compound & symmetry & case & theory & result \\
\hline
trigonal AsTe$_2$ & #164 & - & rev-vdW-DF2 & density 6.35 g/cm³; energy above competing phases 12 meV/atom \\
monoclinic AsSe$_2$ & #5 & - & r²SCAN+rVV10 & density 4.87 g/cm³; energy above competing phases 15 meV/atom; cohesive energy 2.92 eV/atom \\
orthorhombic Tb$_2$Rh$_3$Ga$_5$ & #72 & (010) face & r²SCAN & surface energy 1.45 J/m2 \\
monoclinic Nb$_3$WMo & #12 & - & r²SCAN & shear modulus 65 GPa; Young's modulus 178 GPa \\